DFT results

At the DFT-PBEsol level, WCo4Al5 (P4/mmm) shows a bulk modulus of 192 GPa.
According to DFT-PBEsol, zinc hexafluorotitanate (P-31c, trigonal) has a bulk modulus of 30 GPa.
At the PET-OMat-S (machine-learned potential) level, Ba5Ga6 intermetallic (P-6m2, hexagonal) shows a bulk modulus of 25 GPa.
At the DFT (r2SCAN) level, TiCuAl2 intermetallic (P4/mmm, tetragonal) shows a bulk modulus of 130 GPa.
At the DFT-PBEsol level, Rh3Ni3Ru2Al8 intermetallic (P4/mmm, tetragonal) shows a bulk modulus of 200 GPa.
At the SG4 level, Sn4SSe2Te (P4/mmm, tetragonal) (at the lattice parameters of Pb4SSe2Te) shows a bulk modulus of 38 GPa.
According to PET-MAD-S 1.6 (machine-learned potential), Y3Hg2Al7 (R-3m) has a bulk modulus of 80 GPa.
At the DFT-PBEsol level, the magnesium beryllium zinc selenide MgBeZn2Se4 (I-42m, tetragonal) shows a bulk modulus of 63 GPa.
At the rVV10 level, the hafnium tin platinum sulfide HfSnPt2S8 (P2/m, monoclinic) shows a bulk modulus of 47 GPa.
At the DFT-PBEsol level, La4Ni6Au2SiGe7 (I-42m, tetragonal) shows a bulk modulus of 125 GPa.
According to PET-MAD-S 1.6 (machine-learned potential), La2Au6In (Fm-3m) has a bulk modulus of 93 GPa.
At the MACE-MPA-0+D3(BJ) (machine-learned potential) level, the potassium iridium sulfide KIrS2 (P-3m1, trigonal) shows a bulk modulus of 71 GPa.
According to MEAM (force field), Mn6Fe3Co2Ni (Cc) has a bulk modulus of 163 GPa.
At the PET-MAD-S 1.6 (machine-learned potential) level, AuAlS2 (P42/m) shows a bulk modulus of 13 GPa.
At the DFT-PBEsol level, ZrTaN2 (Pmma) shows a bulk modulus of 309 GPa.
According to EAM (force field), AgCu7 intermetallic (P2/m, monoclinic) has a bulk modulus of 101 GPa.
At the PET-OMat-S (machine-learned potential) level, the hafnium titanium rhodium germanide Hf3TiRh4Ge4 (Pm, monoclinic) shows a bulk modulus of 169 GPa.
According to DFT-PBEsol, MnCo2Ni intermetallic (P4/mmm, tetragonal) has a bulk modulus of 241 GPa.
According to PET-OMat-S (machine-learned potential), the barium gadolinium selenide BaGd2Se3 (P-3m1, trigonal) (at the lattice parameters of BaLa2Se3) has a bulk modulus of 34 GPa.
According to PET-OMat-S (machine-learned potential), MnNi2Al4 intermetallic (R-3m, rhombohedral) has a bulk modulus of 123 GPa.
At the DFT (r2SCAN) level, Ta2HfSiC4 (P3m1, trigonal) (at the lattice parameters of Ta2TiSiC4) shows a bulk modulus of 236 GPa.
At the PET-MAD-S 1.6 (machine-learned potential) level, ordered Sn0.2Si0.8C (P3m1, trigonal) shows a bulk modulus of 195 GPa.
At the DFT-PBEsol level, YPt4Ag (F-43m) shows a bulk modulus of 194 GPa.
At the DFT-PBEsol level, NpPd2Si2 (I4/mmm) (remark: not the ground state) shows a bulk modulus of 150 GPa.